HSE12 gives an ordered Zr₀.₅Ti₀.₅O₂(1 0 0) slab (P4̄2₁m) (9.4 Å film) (remark: doubtful: it includes the strain energy of another functional's geometry) a surface energy γ of 0.96 J m-2. PBEsol gives the (010) surface of Zr6C5O (C2/m) (4.9 Å film) a surface energy γ of 3.97 J m-2. PBEsol gives the (010) surface of Ba6PN2 (C2/m) (4.1 Å film) a surface energy γ of 0.25 J m-2. PBEsol predicts that a Zn₃Ni₂Pd₂(101̄1) slab (R3̄m) (10.5 Å film) has a surface energy γ of 1.71 J m-2. PET-OMat-S (machine-learned potential) gives a Fe₄NbHf₅(1 0 1) slab (P4/mmm) (9.2 Å film) a surface energy γ of 2.35 J m-2. BEEF-vdW gives a SnCuRhMg(1 1 0) slab (F4̄3m) (6.7 Å film) (remark: doubtful: it includes the strain energy of another functional's geometry) a surface energy γ of 0.92 J m-2. HSE03 gives an IrBa₂O₃(1 0 0) slab (Immm) (7.7 Å film) (remark: doubtful: it includes the strain energy of another functional's geometry) a surface energy γ of 1.07 J m-2. HSEsol predicts that an AgAu₄Mn(1 0 1) slab (P4/mmm) (9.4 Å film) (remark: not the ground state; doubtful: it includes the strain energy of another functional's geometry) has a surface energy γ of 1.37 J m-2. PET-OMat-S (machine-learned potential) gives a cesium lead tribromide(1 0 0) slab (Cmcm) (8.9 Å film) a surface energy γ of 0.12 J m-2. TM gives the (111) surface of RuIr3 (Pm-3m) (11.0 Å film) (remark: doubtful: it includes the strain energy of another functional's geometry) a surface energy γ of 3.06 J m-2. PBEsol predicts that a Ti₂CSb(101̄0) slab (P6₃/mmc) (11.1 Å film) (remark: doubtful: the cell isn't fully relaxed) has a surface energy γ of 2.33 J m-2. PET-OMAD-S (machine-learned potential) gives a GaPd₈Te₂(1 0 0) slab (P1̄) (8.1 Å film) (remark: doubtful: the cells may differ in a second way, such as a distortion that only some of them made, so their differences needn't come from the stated change) a surface energy γ of 1.13 J m-2. r2SCAN+SOC predicts that an Al₂Pt₃La(1 1 0) slab (Cmcm) (19.0 Å film) (remark: doubtful: it includes the strain energy of another functional's geometry) has a surface energy γ of 1.60 J m-2. PBEsol gives the (100) surface of Ag2Zn8Ga (C2/m) (6.7 Å film) a surface energy γ of 1.06 J m-2. r²SCAN gives the (110) surface of CdZnS2 (Pmn21) (3.4 Å film) a surface energy γ of 0.34 J m-2. HSE06 predicts that the (100) surface of Sr2CuWO6 (I4/m) (10.7 Å film) (remark: doubtful: it includes the strain energy of another functional's geometry) has a surface energy γ of 1.00 J m-2.